Compound  Symmetry  System  Method  Remark  Result
bare Ir(111) surface  -  C atom (in C9H15Pt; bonded to H, 2 C and Pt, and to Ir of the surface; one of 2 alike) of the adsorbed product of the step Pt(MeCp)Me3 → C9H15Pt* + H* (Pt(MeCp)Me3 dissociates at a C-H bond of the ring's methyl), areal coverage of 0.98 per square nanometer  r2SCAN on r2SCAN+rVV10 geometries  the product may have lower forms  Bader charge of C (ground state) -0.16 e; Bader charge of C (with the core hole, counting its charge) -1.20 e; adsorbate's gain of Bader electrons with the core hole (which overstates the charge transfer) 0.76
reaction Ru(PhEt)(chd)* → Ru(chd)* + PhEt* on Ru(0001) precovered with 5.0 H per nm²  -  1.59 nm² cell, PhEt: ethylbenzene, chd: 1,3-cyclohexadiene  optB88-vdW//rev-vdW-DF2  the same calculation in rev-vdW-DF2 missed its lab check on clean surfaces' barriers; the search may have missed a lower arrangement of the layer; the path may rise further; any barrier to entering the layer is left out; only an estimate, as no saddle converged  energy of the transition state relative to the gas-phase reactant -0.83 eV
HfSiO4  I41/amd  interstitial As, in the lowest form on its migration path  HSE06  a rival form or path lies close; not checked against measurements  lowest principal value of the elastic dipole (positive if it expands the crystal) (charge -1, Fermi level at the valence band top) 10.2 eV; middle principal value of the elastic dipole (positive if it expands the crystal) (charge -1, Fermi level at the valence band top) 26.4 eV; highest principal value of the elastic dipole (positive if it expands the crystal) (charge -1, Fermi level at the valence band top) 42.7 eV
Si(111) capped by a monolayer of H, one on each topmost Si  -  etch step (*Si)GeHF2 → *SiH + GeF2(g) (GeF2 leaving), surface area of 1.15 nm² per cell  RPBE//r2SCAN+rVV10  r2SCAN+rVV10 missed its lab check on barriers  activation barrier 1.73 eV; reverse barrier (from the adsorbed products) 1.53 eV
isolated system of one neutral fluorine atom and one neutral arsenic atom  -  head-on approach along the lowest potential curve found, at the stated c.m. energy  scalar-relativistic ωB97M-V  not checked against measurements  distance of closest approach (at 1000 eV) 0.4193 Å; distance of closest approach (at 3000 eV) 0.2736 Å
the gas-phase dissociative electron attachment e⁻ + Hdmap → CH2NMe2 + CH3CHOH⁻  -  parent molecule: 1-dimethylamino-2-propanol  PBE0-D3(BJ)//ωB97X-D3(BJ)  not checked against measurements  thermochemical threshold energy at 0 K 3.66 eV
clean amorphous InGaZnO₄ surface  -  surface Ga atom (bonded to H and 3 O; 1.9 Å below the adsorbate-free surface's top heavy atom) beside reacted SiH3(NMe2) (split into C2H8NSi (on O and Zn) and H (on Ga)), areal coverage of 0.86 per square nanometer  HSE06 ΔSCF on r2SCAN+rVV10 geometries  its lab check passed, but had no case like this; one small patch, and a learned potential made the glass; its calibration, in a metal, may not carry over; other products may be lower  core-level Ga 2p3/2 binding energy (from the vacuum level of the adsorbate-free surface, calibrated to one measured line) 1123.03 eV
tausonite (SrTiO₃)  -  Alᵢ  r2SCAN with HSE06 band edges + a hydrogenic model with r2SCAN's band mass  a lower state may be missing; the host's gap is unsure  transition level above valence band (+3/+2) 3.32 eV; transition level below conduction band (+3/+2) 0.01 eV; transition level above valence band (+2/+1) 3.33 eV; transition level below conduction band (+2/+1) 0.00 eV; transition level above valence band (+1/0) 3.33 eV; transition level below conduction band (+1/0) 0.00 eV
amorphous indium zinc oxide with an atomic In:Zn ratio of 5:1  -  Zn atom (bonded to 5 O; 3.50 Å from the defect) at an O vacancy holding one H (charge +1; as H on metal; the missing O was bonded to 3 In; nearest metals In at 2.1 Å, In at 2.3 Å, In at 2.5 Å, In at 3.1 Å and In at 3.2 Å)  r2SCAN  such values missed their lab check; a learned potential made the glass  quadrupole coupling C_Q of ⁶⁷Zn 32.1 MHz; field-gradient asymmetry η 0.81
Al7BN8  Cm  C on B's site, an ordered alloy, in the growth that favours it most, with chemical potentials relative to the elements of 0 eV for C and -1.72 eV for B  r2SCAN with HSE06 band edges  the host itself is unstable; the chemical potentials are unsure; not checked against measurements  formation energy with Fermi level at valence band top (charge +1) 0.23 eV; formation energy with Fermi level at valence band top (charge 0) 3.33 eV; formation energy with Fermi level at valence band top (charge -1) 7.34 eV; formation energy with Fermi level in mid gap 2.77 eV
solid Zr2(C8H13O3)2(OiPr)6 (C8H13O3 has SMILES CC([O-])=CC(=O)OC(C)(C)C)  -  molecular crystal, space group P-1, 2 formula units per primitive cell  PBE0-D4//rev-vdW-DF2  the same calculation in rev-vdW-DF2 missed its lab check on differences between like compounds; melting and decomposition are ignored; this method overstates metal-organics' vapor pressures, on average over tenfold; a very soft mode may overstate the entropy and pressure  log10 of the vapor pressure in Pa (25 °C) -3.0; log10 of the vapor pressure in Pa (125 °C) 3.4; log10 of the vapor pressure in Pa (175 °C) 5.6; log10 of the vapor pressure in Pa (225 °C) 7.3; sublimation temperature at a vapor pressure of 1 Torr 373 K
RhAl  Pm3̄m  substitutional Mn on the Rh sublattice at an anti-phase boundary on (110), fault vector 1/2[11̄1], slid laterally off the ideal configuration  r2SCAN  -  magnetic moment of Mn (on the site nearest the fault plane) 3.60 μB; magnetic moment of Mn (far from the fault) 2.71 μB
GaAs  F-43m  Frank partial of vacancy type, Burgers vector 1/3⟨111⟩, line along ⟨110⟩, fault plane (111), lowest core structure found, dipole array with cores 18 Å apart  r2SCAN  not checked against measurements  shortest Ga-As bond (at the As core) 2.40 Å; longest Ga-As bond (at the As core) 2.64 Å; shortest As-As bond (at the As core) 2.52 Å; longest As-As bond (at the As core) 2.53 Å
SiC  P63mc  4H polytype, in uniaxial strain normal to (11-20), lateral lattice held  r2SCAN  -  distance between the Si-C neighbours that the load stretches most (at 15% tensile strain) 2.061 Å; distance between the Si-C neighbours that the load stretches most (at 18% tensile strain) 2.102 Å; distance between the Si-C neighbours that the load stretches most (at 21% tensile strain) 2.145 Å; distance between the Si-C neighbours that the load stretches most (at 24% tensile strain) 2.189 Å; distance between the Si-C neighbours that the load stretches most (at 27% tensile strain) 2.235 Å; distance between the Si-C neighbours that the load stretches most (at 30% tensile strain) 2.280 Å
interstitial N at the coincidence interface of Si-terminated CoSi2(111) with bcc Ta(110)  -  A = 1.22 nm² per solute, coincidence lattice of 5:8 surface meshes, azimuthal rotation 24.7°, Ta strained by 0.5% and -1.5%  PBEsol  the same calculation in r2SCAN missed its lab check; an idealized interface, with no sites tried inside the Ta; the conductor would break within itself first  Rice-Wang change in the work of separation per solute atom (negative if embrittling) (solute on the CoSi2 fracture surface) 2.54 eV
(Mg, O)-codoped rock-salt AlN with 2.08% of the cations replaced by Mg and 2.08% of the anions by O  -  zero pressure, one Al₄₇MgN₄₇O SQS  r2SCAN+rVV10  -  volume per cation site 16.47 Å³
an extra Ni atom in hydrogenated amorphous silicon carbonitride (SiCN:H) with 39% H  -  charge -1, mean over cells' lowest sites  r2SCAN  this method missed its lab check; the glass is a bond-switching model  distance from Ni to its nearest atom 1.75 Å
Ge(100)-(2×1), with one Br on each dimer atom  -  etch step (*Ge)GeBr3 → *GeBr + GeBr2(g) (GeBr2 leaving; once the site has reacted with 2 Br2), 1.28 nm² cell  r2SCAN+rVV10  includes the strain of a crowded layer  change in the cell's outward dipole (at the transition state, from the surface before the step) 0.07 e Å; Hirshfeld charge of the reacting Br atom (at the transition state) -0.12 e
amorphous Si3N4 with 4.3 NH2 and 4.3 NH per nm²  -  F atom (bonded to Hf; accepting an H bond from N; F-Hf 1.98 Å; one of 3 alike) of intact adsorbed HfF4, coverage 0.86 per nm²  r2SCAN ΔSCF on r2SCAN+rVV10 geometries  not checked against measurements; one small patch, and a learned potential made the glass; the surface is metastable, as it has a lower form  core-level F 1s binding-energy shift (relative to F bonded to Hf in gaseous HfF4) -4.19 eV; initial-state part of the F 1s shift (relative to F bonded to Hf in gaseous HfF4) -2.74 eV; final-state (screening) part of the F 1s shift (relative to F bonded to Hf in gaseous HfF4) -1.45 eV
[Cr(H₂O)₆]³⁺ + C₂H₇NO ⇌ [Cr(C₂H₇NO)(H₂O)₅]³⁺ + H₂O in water  -  ligand, in any protonation state: ethanolamine  ωB97M-V/SMD//B3LYP-D4 with 12 explicit outer waters  this method missed its lab check; the method's mean absolute error on like measurements is 1.8 log units  log10 of the binding constant at 25 °C 3.2; standard Gibbs energy of reaction at 25 °C -18.0 kJ/mol
a single Mo adatom on Mo(211)  -  -  r2SCAN+rVV10  this method missed its lab check on metal adatoms; the slab's magnetism may be an artefact  adsorption energy from the free atom (negative if bound) -5.052 eV
N occupying the oxygen site in amorphous 3:1:1 In-Ga-Zn oxide  -  O site, pre-defect bonds 1.85/1.95 Å to Ga and 2.16 Å to In, EF = EC, vs. ½N₂ and ½O₂  HSE06 (relaxed in HSE06)  a learned potential made the glass; not checked against measurements, and a related check on crystals missed; one site in one model  formation energy (charge +1) 4.27 eV; formation energy (charge 0) 4.29 eV; formation energy (charge -1) 4.49 eV
gaseous Ta(vinyl)Cl4  -  name: tetrachloro(vinyl)tantalum  ωB97X-D3(BJ)  -  Hirshfeld charge on the Ta atom 0.63 e; Hirshfeld charge on the vinyl ligand -0.10 e; least positive Hirshfeld charge on one Cl atom -0.15 e; most positive Hirshfeld charge on one Cl atom -0.12 e
a free-standing (111) film of 3 cation layers cut from polar orthorhombic (Pca21) ZrO2  -  polar axis c, with 1 × (OH⁻ added on the positive face and H⁺ added on the negative face) per 46 Å² cell  PBEsol on r2SCAN+rVV10 geometries  not checked against measurements  surface energy (mean of both faces, relative to the crystal and free H2O at 0 K) 0.9 J/m²; energy relative to the bulk monoclinic (P21/c) phase and free H2O at 0 K 497.8 meV per cation; energy of the crystal that it was cut from relative to the bulk monoclinic (P21/c) phase 52.3 meV per cation; energy change from the bare film (per pair of charges put on the faces, taking up H2O, negative if favorable) -1.693 eV